Calculated properties

When the (010) surface of ScTaO4 (space group Pmn21) (12.6 Å film) is calculated with DFT-HSE06, the theoretical band gap is 5.46 eV.

When CuPt4 (space group R-3m) is calculated with DFT-PBEsol, the theoretical band gap is 0.00 eV.

When Na2SrO2 (space group P-3m1) is calculated with WC, the theoretical band gap is 2.74 eV.

When HSe2Ta (space group Cm) is calculated with HSE06+D3, the theoretical band gap is 2.38 eV.

When the (010) surface of Cs2S4SrZn2 (space group C2/m) (6.1 Å film) is calculated with DFT-HSE06, the theoretical band gap is 1.72 eV.

We ran HSE12s on the (100) surface of Pt3Rh (space group I4/mmm) (7.8 Å film) and found that its theoretical band gap is 0.00 eV.

We ran N12 on the (110) surface of AuCu2 (space group I4/mmm) (6.5 Å film) and found that its theoretical band gap is 0.00 eV.

We ran DFT-PBEsol on the (100) surface of AuNb5 (space group Cmmm) (6.9 Å film) and found that its theoretical band gap is 0.00 eV.

When La2O7Si2 (space group C2/m) is calculated with DFT-HSE06, the theoretical band gap is 6.19 eV.

We ran HSEsol+SOC on Ta5Ru (space group P4/mmm) and found that its theoretical band gap is 0.00 eV.

When AuGa6Ru5 (space group Immm) is calculated with optB86b-vdW, the theoretical band gap is 0.00 eV.

We ran DFT-HSE06 on Hf4N4V (space group I4/m) and found that its theoretical band gap is 0.00 eV.

When the (001) surface of B3TaTi (space group Cmcm) (10.7 Å film) is calculated with optB88-vdW, the theoretical band gap is 0.00 eV.

When NpPd3 (space group P63/mmc) is calculated with DFT-r2SCAN, the theoretical band gap is 0.00 eV.

We ran DFT-HSE06 on the (11-20) surface of BaLaNi2As2 (space group P-3m1) (4.1 Å film) and found that its theoretical band gap is 0.00 eV.

When the (010) surface of BaSr2Ga2Si2 (space group Immm) (12.1 Å film) is calculated with HSE12s, the theoretical band gap is 0.00 eV.

When the (100) surface of HfO8SiTi2 (space group Imm2) (9.6 Å film) is calculated with N12-SX, the theoretical band gap is 2.83 eV.

When Ge3IrSr (space group Fmm2) is calculated with DFT-r2SCAN, the theoretical band gap is 0.00 eV.

When Al2MoN4W (space group P3m1) is calculated with HISS, the theoretical band gap is 0.00 eV.

We ran HISS+SOC on the (010) surface of O6SrV2 (space group C2/m) (5.4 Å film) and found that its theoretical band gap is 4.40 eV.

When the (100) surface of orthorhombic BaGeO3 (4.6 Å film) is calculated with DFT-HSE06, the theoretical band gap is 5.45 eV.

When AuCl4K (space group P2_1/c) is calculated with r²SCAN-L, the theoretical band gap is 1.48 eV.

We ran DFT-HSE06 on CaMg6Zn6 (space group P6/mmm) and found that its theoretical band gap is 0.00 eV.

We ran r²SCAN+D3(BJ)+SOC on the (110) surface of MgZrPtPd (space group F-43m) (9.2 Å film) and found that its theoretical band gap is 0.00 eV.